Calculated properties

- low-density a-InGaZnO4 model with ρ = 5.24 g·cm⁻³, In atom (bonded to 6 O; 3.03 Å from the defect) at interstitial H (charge -1; as a hydroxyl; nearest metals Ga at 2.4 Å, Zn at 2.5 Å, Ga at 2.6 Å, Zn at 2.6 Å and Zn at 3.0 Å): HSE06 on r²SCAN geometries (remark: such values missed their lab check, which had only other elements; a learned potential made the glass; metals trap two of the electrons, and in HSE06 such forms are almost never as stable as charge +1; includes a lasting rearrangement of the glass; the sign means little, as η is near 1) ¹¹⁵In quadrupolar coupling constant C_Q -115 MHz